crystal	functional	remark	result
a-Si14.3Al11.1Ti6.8B3.6O64.2	r2SCAN with HSE06's shift	a learned potential made the glass	calculated E_Tauc 4.46 eV; real part of the refractive index at 633 nm 1.675
amorphous gallium-arsenic-sulfur (6 at.% Ga, 19 at.% As and 75 at.% S)	r2SCAN with HSE06's shift	a learned potential made the glass	real part of the refractive index at 1550 nm 2.331
amorphous Pb48Ge17Te35 oxide	r2SCAN with HSE06's shift	a learned potential made the glass	calculated E_Tauc 3.56 eV; real part of the refractive index at 633 nm 2.139
a-Si25.5B6.6Al2.8O65.1	r2SCAN+rVV10	a learned potential made the glass	density ρ 2.189 g cm⁻³; Young's modulus 54.9 GPa; cation coordination number (mean) 3.80; mean bond length ⟨d⟩ 1.590 Å; ΔE_form -2.89 eV/atom
amorphous Hf53Ti47 oxide	r2SCAN+rVV10	a learned potential made the glass	density ρ 7.041 g cm⁻³; Young's modulus 142 GPa; cation coordination number (mean) 6.14; mean bond length ⟨d⟩ 2.037 Å; ΔE_form -3.53 eV/atom
cobalt-iron-boron metallic glass (55 at.% Co, 35 at.% Fe and 10 at.% B)	DFT-r2SCAN	a learned potential made the glass	density ρ 8.153 g cm⁻³; average CN 12.5; mean bond length ⟨d⟩ 2.489 Å; ΔE_form 0.0411 eV/atom
amorphous gallium-germanium-tellurium-selenium (27 at.% Ga, 16 at.% Ge, 41 at.% Te and 16 at.% Se)	DFT-r2SCAN	a learned potential made the glass	ε_s 16.2
amorphous germanium-antimony-selenium (29 at.% Ge, 11 at.% Sb and 60 at.% Se)	r2SCAN with HSE06's shift	a learned potential made the glass	real part of the refractive index at 1550 nm 2.918
amorphous Sn43Zn30Al14Ga13 oxide	r2SCAN with HSE06's shift	a learned potential made the glass	real part of the refractive index at 633 nm 1.992
a-Si31.3Ti3.1O59N6.6	DFT-r2SCAN	a learned potential made the glass	energy of formation per atom -2.688 eV/atom
amorphous In55Zn24Zr21 oxide	r2SCAN+rVV10	a learned potential made the glass	density ρ 6.230 g cm⁻³; Young's modulus 101 GPa; cation coordination number (mean) 5.40; mean bond length ⟨d⟩ 2.111 Å; ΔE_form -2.18 eV/atom
a-Zn23.1Ga7.9In7.9Sn4.8O56.3	r2SCAN with HSE06's shift	a learned potential made the glass	real part of the refractive index at 633 nm 2.048
a-Si26.2Sr10.7O63.1	r2SCAN+rVV10	a learned potential made the glass	density ρ 3.007 g cm⁻³; Young's modulus 60.5 GPa; cation coordination number (mean) 4.74; mean bond length ⟨d⟩ 2.013 Å; ΔE_form -3.09 eV/atom
amorphous indium-germanium-selenium (11 at.% In, 26 at.% Ge and 63 at.% Se)	r2SCAN+rVV10	a learned potential made the glass	density ρ 4.637 g cm⁻³; Young's modulus 23.0 GPa; average CN 2.93; mean bond length ⟨d⟩ 2.482 Å; ΔE_form -0.297 eV/atom
amorphous germanium-silicon-selenium (21 at.% Ge, 6 at.% Si and 73 at.% Se)	r2SCAN+rVV10	a learned potential made the glass	density ρ 3.957 g cm⁻³; Young's modulus 13.0 GPa; average CN 2.55; mean bond length ⟨d⟩ 2.359 Å; ΔE_form -0.193 eV/atom
a-Al28.1Si4.9Ti4.9O62	DFT-r2SCAN	a learned potential made the glass	ε_s 8.62
a-Hf27.5Si5.4Zr2.9O50.2N14.1	r2SCAN+rVV10	a learned potential made the glass	density ρ 8.133 g cm⁻³; Young's modulus 127 GPa; cation coordination number (mean) 5.75; mean bond length ⟨d⟩ 2.075 Å; ΔE_form -3.10 eV/atom
amorphous germanium-arsenic-tellurium-selenium (15 at.% Ge, 7 at.% As, 14 at.% Te and 64 at.% Se)	r2SCAN with HSE06's shift	a learned potential made the glass	real part of the refractive index at 1550 nm 2.741
amorphous La62Nb38 oxide	r2SCAN with HSE06's shift	a learned potential made the glass	calculated E_Tauc 4.70 eV; real part of the refractive index at 633 nm 2.086
a-SiC0.328N0.311 (2.588 g/cm3)	r2SCAN+rVV10	a learned potential made the glass	Young's modulus 186 GPa; mean bond length ⟨d⟩ 2.006 Å; ΔE_form -0.155 eV/atom; pressure -6.4 GPa
a-Ta17.4Ti8.2Sr7.2O67.2	DFT-r2SCAN	a learned potential made the glass	ε_s 20.1
amorphous arsenic-tellurium-selenium-sulfur (27 at.% As, 36 at.% Te, 30 at.% Se and 7 at.% S)	DFT-r2SCAN	a learned potential made the glass	ε_s 20.2
a-SiC0.442N0.481 (2.590 g/cm3)	DFT-r2SCAN	a learned potential made the glass	ε_s 11.7
a-Si-Al-Hf-O-N (cation ratio Si:Al:Hf = 40:31:29, N/(N+O) = 0.5)	DFT-r2SCAN	a learned potential made the glass	ε_s 11.7